HSE06 ΔSCF on r2SCAN+rVV10 geometries run on pristine (001) facet of m-HfO2, surface Hf atom (bonded to 5 O, and to N of the adsorbate; 0.9 Å below the adsorbate-free surface's top heavy atom) beside intact adsorbed N2, adsorption density 0.95 nm⁻² (remark: its lab check passed, but had no case like this; the surface is metastable, as it has a lower form; its calibration, in a metal, may not carry over; less sure for a transition metal in a compound) finished: core-level Hf 4f7/2 binding energy (from the vacuum level of the adsorbate-free surface, calibrated to one measured line) = 22.24 eV